Computed values

We ran hybrid DFT (HSE06) on MnZn₂CoSe₄ (space group P-42m) (uniaxially strained by +0.75% along [001]) (remark: without LO-TO splitting) and found that its ω_max(Γ) is 259 cm⁻¹.
We ran DFT (LDA) on ZrZnAl₂ (space group P4/mmm) and found that its average DOS within approximately ±0.2 eV of the Fermi level is 0.246 states/eV per atom and its average band velocity magnitude at E_F is 8.275 10⁵ m/s.
We ran rVV10 on HfWSi (space group Pnma) (remark: doubtful: it includes the strain energy of another functional's geometry) and found that its formation enthalpy is -0.53 eV per atom.
When Lu₂CrO₆ (space group I-42m) (lattice fixed to that of Lu₂MoO₆) is calculated with hybrid DFT (HSE06), the calculated lowest direct bandgap is 3.971 eV.
We ran r²SCAN+SOC on SrZnSb (space group C2/m) and found that its formation enthalpy is -0.78 eV per atom.
We ran r²SCANh on Ba₂CuO₂Br (space group R-3m) and found that its calculated band gap is 3.47 eV.
We ran hybrid DFT (HSE06) on Mg5ZnO6 (space group P-3m1) (at 10 GPa) and found that its calculated band gap is 5.80 eV.
When Sc₂NbZn (space group P4/mmm) is calculated with DFT (r2SCAN), the volume is 19.5 Å^3/atom.
We ran N12-SX on TaRhPt2 (space group P4/mmm) and found that its calculated band gap is 0.00 eV.
We ran PET-OMat-S (machine-learned potential) on Ba2SrMnReO8 (space group R3m) (remark: doubtful: the cell and its end members may not have kept one structure) and found that its excess enthalpy over a mechanical mixture of R-3m Ba₂SrMn₂O₈ and R-3m Ba₂SrRe₂O₈ is -55.07 meV atom⁻¹.
We ran DFT-PBEsol on anti-CdI2-type dititanium monoxide (space group P-3m1) (uniaxially strained by -1% along [1-100]) (remark: without LO-TO splitting) and found that its ω_max(Γ) is 508 cm⁻¹.
When Na₂LaScSeS₃ (space group Pm) (+2% equibiaxial strain in (010)) is calculated with r²SCAN50, the volume is 24.1 Å^3/atom.
When ZnCdHg₂Te₄ (space group P-42m) is calculated with DFT (r2SCAN), the mass per unit volume is 6.738 g/cm3, the nearest-neighbor distance averaged over all atoms is 2.732 Å, the unit cell dimension a is 6.458 Å, the unit-cell edge length c is 6.438 Å and the mean Zn-site bond distance (CN = 4) is 2.669 Å.
When GaSiO₃ (space group P-31m) is calculated with DFT-PBEsol, the volume is 11.5 Å^3/atom.
We ran DFT (r2SCAN) on CuAu-ordered InGaP2 (space group P-4m2) (+1% uniaxial strain along [001]) and found that its E(ε) − E(0) is 0.544 meV atom⁻¹ and its uniaxial stress (tension positive) is 0.809 GPa.
We ran SevenNet-l3i5 (machine-learned potential) on Ba₂AgMg (space group Amm2) and found that its lowest zone-center optical phonon frequency (negative if imaginary) is 40.43 cm⁻¹.
We ran PET-OMat-S+D3(BJ) (machine-learned potential) on GaAl₂N₃ (space group P4/nmm) (+2.4% equibiaxial strain in (110)) and found that its volume is 8.9 Å^3/atom.
When Cu₄SSeTe₂ (space group P3m1) (+1% equibiaxial strain in (10-10)) is calculated with DFT (r2SCAN), the lowest zone-center optical phonon frequency (negative if imaginary) is 35.47 cm⁻¹.
We ran vdW-DF2 on Li₆SbO₅I (space group F-43m) and found that its volume is 13.7 Å^3/atom.
When ZrSn₂S₅Se (space group P3m1) (-0.8% equibiaxial strain in (0001)) is calculated with sX-LDA, the calculated band gap is 1.00 eV.
We ran DFT-PBEsol on Sr₂PI (space group P-3m1) and found that its lowest zone-center optical phonon frequency (negative if imaginary) is 38.32 cm⁻¹, its average electronic part of the relative permittivity is 5.877 and its long-wavelength refractive index n_∞ averaged over polarisation directions is 2.424.
We ran LDA+SOC on SrAuSi (space group P63/mmc) and found that its calculated band gap is 0.00 eV.
We ran PET-OMat-S (machine-learned potential) on Mn₂FeB₂ (space group Cmmm) and found that its arithmetic mean of the Voigt and Reuss shear moduli is 123.9 GPa, its VRH Young's modulus is 311.1 GPa, its isotropic Poisson ratio (VRH) is 0.255, its polycrystalline longitudinal elastic wave velocity v_l is 7.369 km s⁻¹, its transverse sound velocity v_t of the polycrystalline aggregate is 4.224 km s⁻¹ and its Debye characteristic temperature from elastic data is 672.7 K.
We ran r²SCAN+rVV10 on TaAsO5 (space group P4/nmm) (-3.6% uniaxial strain along [110], other dimensions held) and found that its E(ε) − E(0) is 12.70 meV atom⁻¹ and its uniaxial stress (tension positive) is -9.040 GPa.
We ran HISS on ScGa₄AlP₆ (space group P3m1) and found that its conduction-band effective mass is 1.40 mₑ.
We ran hybrid DFT (HSE06) on tetragonal barium dioxide (space group I4/mmm) and found that its calculated lowest direct bandgap is 3.798 eV.
When Pb3Sn3S4Se2 (space group P3m1) is calculated with DFT-PBEsol, the formation enthalpy is -0.51 eV per atom.
When Pb2Mn2S3Te (space group Pm) is calculated with DFT-PBEsol (remark: not the ground state), the Debye characteristic temperature from elastic data is 137.9 K.
When MgZn₂Ge₃As₆ (space group C2) is calculated with DFT-PBEsol, the Debye characteristic temperature from elastic data is 291.2 K.
When BeCdO₂ (space group I-42d) is calculated with DFT-PBEsol, the calculated lowest direct bandgap is 1.470 eV.
We ran PET-OMAD-S+D3(BJ) (machine-learned potential) on MgGa₂PbN₄ (space group I-42m) and found that its lowest zone-center optical phonon frequency (negative if imaginary) is 125.6 cm⁻¹.
When tungsten tetraboride (WB₄) (space group P6₃/mmc) is calculated with SevenNet-l3i5 (machine-learned potential), the formation enthalpy is -0.13 eV per atom.